Computed values

H2CdF4 in C2/m (pressure: 5 GPa) was studied in DSH, where its calculated band gap equals 10.44 eV.
Within HISS+SOC, YPt2B2 in Fddd is found to have a calculated band gap of 0.00 eV.
Within MS1, TiPd2Ag4 in C2/m (pressure: 5 GPa) is found to have an electronic density of states near the Fermi level (within about 0.2 eV) of 0.439 states/eV per atom.
L10 TiRh (+3% shear, axes [100] and [001]) was studied in MACE-MPA-0 (machine-learned potential), where its strain energy equals 2.013 meV per atom and its shear stress component equals 1.449 GPa.
Within PET-MAD-S 1.6+D3(BJ) (machine-learned potential), C6Al2Cl10N2Se4 in P-1 is found to have a GH of 4.17 GPa, an E_VRH of 11.22 GPa and a Poisson's ratio from the Hill-averaged bulk and shear moduli of 0.345.
Within rVV10, Tl2HCl in P4/mmm is found to have a minimum optical phonon frequency ω_min at the Γ point (imaginary modes negative) of -409.7 cm^-1.
NOFCl2 in P21/c was studied in r²SCAN+D3(BJ), where its me* equals 1.08 m0.
In2O in R-3m was studied in vdW-DF-cx, where its electronic density of states near the Fermi level (within about 0.2 eV) equals 0.200 states/eV per atom.
Within TASK, Cu4CoSi2S7 in C2 (remark: not the ground state) is found to have a me* of 2.41 m0.
Within PET-OMat-S (machine-learned potential), Ti4MoIr3 in I4/mmm is found to have a bulk modulus B of 210 GPa.
Within GGA-PBEsol, SrMgGa4 in P6/mmm is found to have an enthalpy of formation of -0.35 eV per atom.
MgZn5S3Te3 in P3m1 was studied in r²SCAN, where its average volume per atom equals 24.6 Å^3/atom.
Within GGA-PBEsol, MgMn3Te4 in P-43m (remark: not the ground state) is found to have an enthalpy of formation of -0.11 eV per atom.
Y2CuAgSe4 in Pm was studied in MS2 (remark: doubtful: it includes the strain energy of another functional's geometry), where its enthalpy of formation equals -1.26 eV per atom.
Within r²SCAN, Ti6C in P-31m is found to have an enthalpy of formation of -0.28 eV per atom.
NiTa2Cl12 in P-1 (ε_[100] = -3.6%, uniaxial) was studied in r²SCAN+rVV10, where its maximum atom-resolved spin moment equals 1.602 μB, its strain energy equals 4.659 meV per atom and its uniaxial tensile stress (negative in compression) equals -1.817 GPa.